First-principles data

Within PBEsol, Nb3Ag2 (110) (space group #139) (4.7 Å slab) is found to have a work function of 4.46 eV.
The (010) surface of FeCo6Ga5 (space group Cmmm) (18.1 Å film) was studied in PET-OMat-S (machine-learned potential), where its surface energy equals 1.38 J/m2.
ScRu4Sn6 (001) (space group #121) (14.6 Å slab) was studied in HSE06, where its work function equals 4.74 eV.
Within PET-MAD-S 1.6 (machine-learned potential), a neutral silver-on-palladium antisite defect (next to 2 Ag and 10 Pd) in Pd3Ag (space group #65) (32-atom simulation cell, Ag-rich chemical potentials) is found to have a formation energy of -0.05 eV.
Within PBEsol, the (110) surface of Ga2PBi (space group I-42d) (6.2 Å film) is found to have a surface energy of 0.61 J/m2.
A silicon-for-aluminum substitution (next to 4 Al and 8 Ta) in Ta5Al3 (space group #65) (1 out of 12) was studied in r²SCAN+rVV10, where its substitution energy equals -0.19 eV.
Within PBEsol, a cobalt-for-iron substitution in Cs2RbFeF6 (space group #225) (1 out of 4) is found to have a lattice constant a of 9.176 Å, a mean distance from the doped site to its 6 nearest neighbours of 1.929 Å and a change in volume per atom of -0.274 %.
Within PBEsol, Bi2SO6 (001) (space group #15) (3.9 Å slab) is found to have an electron affinity of 2.59 eV.
The (110) surface of Ni2CuSb (space group Fm-3m) (10.4 Å film) was studied in r²SCAN+rVV10, where its density of states within about 0.2 eV of the Fermi level equals 0.575 states/eV per atom.
Within r²SCAN, NiZrGeAs (100) (space group #129) (5.6 Å slab) is found to have a density of states within about 0.2 eV of the Fermi level of 0.870 states/eV per atom.
HfNbAg (001) (space group #129) (9.6 Å slab) was studied in HSEsol+SOC, where its density of states within about 0.2 eV of the Fermi level equals 1.129 states/eV per atom.
Within r²SCAN, a neutral tin-on-palladium antisite defect (next to 10 Pd and 2 Sn) in Pd5Sn (space group #155) (24-atom simulation cell, Sn-rich chemical potentials) is found to have a formation energy of -1.15 eV.
A 2D slab of InSb3STe5 (space group #8) (2-layer) was studied in vdW-DF3-opt2 (remark: doubtful), where its electron affinity equals 4.98 eV.
Within HSE03, a neutral copper monovacancy in Mg2NiCu3 (space group #166) (24 atoms/cell) is found to have a density of states within about 0.4 eV of the Fermi level of 0.310 states/eV per atom.
In substituting for Pb in PbCd2Te3 (space group Pmn21) (1 in 4) was studied in r²SCAN, where its lattice constant a equals 4.611 Å, its lattice constant b equals 15.61 Å, its lattice constant c equals 6.346 Å, its mean distance from the doped site to its 4 nearest neighbours equals 3.047 Å and its change in volume per atom equals -1.029 %.
InGa5N3PAs2 (space group #8) was studied in HSE06 (remark: doubtful: it includes the strain energy of another functional's geometry), where its energy of mixing from In6N3PAs2 and Ga6N3PAs2 in the P31m structure equals 72.60 meV/atom.
SrAl2As2 (11-20) (space group #194) (8.0 Å slab) was studied in HSE06 (remark: doubtful: it includes the strain energy of another functional's geometry), where its surface energy equals 0.77 J/m2.
Within HSE06, Cu2AlBS4 (100) (space group #82) (10.1 Å slab) is found to have a surface energy of 1.10 J/m2.
Ni5Si (001) (space group #59) (9.8 Å slab) was studied in HSE03 (remark: doubtful: the cells may be in different spin or electronic states, so their differences needn't come from the stated change), where its work function equals 4.16 eV.
Within r²SCAN+rVV10, Mo2SeTe3 (space group C2/m) is found to have a hole mass (harmonic mean over directions) of 1.928 m_e.
Within OFR2, tripotassium hydrogen diselenate (K3HSe2O8) (space group #12) is found to have a formation energy of -1.27 eV/atom.
Si3Ge2Sn (space group Cm) was studied in BLYP, where its mean electron effective mass equals 0.19 m_e.
Within BEEF-vdW, KHSe3 (100) (space group #2) (18.9 Å slab) is found to have an ionization energy of 5.01 eV.
A copper-for-silicon substitution (site 2 of 2) in kyanite (Al2SiO5) (1 out of 8) was studied in MACE-MPA-0 (machine-learned potential) (remark: doubtful: the cell isn't fully relaxed), where its substitution energy equals 9.19 eV.
NiAg7Au4In4 (space group #215) was studied in r²SCAN, where its density of states within about 0.4 eV of the Fermi level equals 0.316 states/eV per atom.
The (110) surface of Nb2VAu (space group P4/mmm) (9.1 Å film) was studied in r²SCAN+SOC, where its work function equals 4.37 eV.
In2PSb (space group Cm) was studied in PBEsol, where its volume equals 29.7 Å³/atom.
Within HSE06, Nb2VO6 (space group C2/m) is found to have a mean distance from Nb to its 6 nearest neighbours of 2.015 Å.
The (101) surface of BaCo6As4 (space group I4/mmm) (3.7 Å film) was studied in PBEsol+DMFT, where its largest lasting moment of a d shell in the paramagnet equals 0.778 μB and its largest instantaneous moment of a d shell equals 1.604 μB.
Within AK13, a neutral zinc-on-mercury antisite defect (site 2 of 3) in Hg3Zn3Se2Te4 (space group #25) (24 atoms/cell) is found to have a computed widest gap near the Fermi level of 0.855 eV and a computed gap between filled and empty levels of 0.855 eV.
Within r²SCAN+SOC, LaYSeS (11-20) (space group #160) (8.0 Å slab) is found to have a work function of 2.46 eV.
Within vdW-DF3-opt2, Sc4Ir3Ag (space group R-3m) (remark: doubtful: it includes the strain energy of another functional's geometry) is found to have a formation energy of -0.89 eV/atom.